DFT results

GW (G₀W₀@HSE06) gives a neutral sulfur monovacancy (site 3 of 7) in MgZn7S7Te [P1] (supercell of 32 atoms) a theoretical largest Eg near the Fermi energy of 2.339 eV and a theoretical electronic gap between occupied and empty levels of 2.339 eV.
PBEsol predicts that the (101) face of Zr-Ni-Ga compound Zr4NiGa [P4/mcc] (4.1 Å thick) has an E_vac − EF of 3.72 eV.
r2SCAN predicts that the Ir-Pt-Sn compound IrPtSn4 [P4/mmm] has a lattice parameter along the a axis of 4.532 Å, a c-axis length of 6.418 Å, a D_calc of 10.86 g/cm³, a mean nearest-neighbor separation of 2.766 Å and a smallest interatomic separation of 2.761 Å.
r2SCAN gives selenium at the fluorine position in Cs3SO4F [P-43m] (substitution level 1/4) a theoretical largest Eg near the Fermi energy of 3.989 eV and a theoretical electronic gap between occupied and empty levels of 0.000 eV.
HSE06+D3(BJ) predicts that a neutral tantalum-on-niobium antisite defect (site 1 of 2) in tantalum niobium molybdenum sulfide TaNb2MoS8 [Cm] (supercell of 24 atoms) has a mean density of states in a window of roughly ±0.4 eV centred on EF of 0.385 states/eV per atom.
sX-LDA gives the Ag2SiAs2(110) surface [I-42d] (14.4 Å thick) an ionization potential of 5.34 eV.
r2SCAN+SOC predicts that magnesium at the indium position in Ca-Zn-In compound Ca2Zn2In [P4/mbm] (substitution level 1/6) has a mean density of states in a window of roughly ±0.4 eV centred on EF of 0.557 states/eV per atom.
PBEsol gives the Y-Ni-Zn-Al compound Y3NiZn2Al3 [P-62m] a mean density of states in a window of roughly ±0.2 eV centred on EF of 0.695 states/eV per atom.
HISS+SOC predicts that the (11-20) face of La-Ir-Al compound LaIrAl2 [R3m] (8.7 Å thick) has a mean density of states in a window of roughly ±0.2 eV centred on EF of 0.406 states/eV per atom.
GAM predicts that a neutral titanium-on-platinum antisite defect in Ti4Pt4GeSi3 [I-42m] (supercell of 24 atoms) (remark: doubtful: the moment doesn't fit the electron count, so bands are partly filled on this k-mesh) has a total spin moment per cell of 4.249 μ_B and a largest atomic spin magnetic moment of 1.133 μ_B.
HSE06 predicts that the (110) face of Fe-Co-Pt compound Fe2Co3Pt5 [P4/mmm] (5.7 Å thick) (remark: doubtful: the cells may be in different spin or electronic states, so their differences needn't come from the stated change) has an E_vac − EF of 4.86 eV.
WC predicts that ordered NbW0.5Mo0.5 [F-43m] has a mean density of states in a window of roughly ±0.4 eV centred on EF of 0.664 states/eV per atom.